Computed values

Task: estimate the DFT-LDA result for polar orthorhombic (Pca21) ZrO2 with Ca on 3.12% of the cation sites and W on 3.12% of the cation sites (stress-free, one quasi-random Zr30CaWO64 cell, single domain, axis 1 the long one and 3 along the polarization as counted from fluorite) (remark: not checked against measurements).
Answer: piezoelectric tensor component d33 -3.5 pm/V, piezoelectric tensor component d31 -1.5 pm/V, piezoelectric tensor component d32 -2.7 pm/V, piezoelectric tensor component d15 -2.1 pm/V, piezoelectric tensor component d24 9.3 pm/V and substrate-clamped piezoelectric response d33,f along c -5.00 pm/V

Task: estimate the DFT (PBEsol) result for Be and Hf co-doped wurtzite GaN (4.17% and 4.17% of cation sites, respectively) (zero pressure, one Ga44Be2Hf2N48 SQS, single-domain state) (remark: the same calculation in r2SCAN+rVV10 missed its lab check).
Answer: piezoelectric tensor component d33 3.1 pm/V, piezoelectric tensor component d31 -1.6 pm/V, piezoelectric tensor component d15 -3.1 pm/V and substrate-clamped piezoelectric response d33,f along c 2.23 pm/V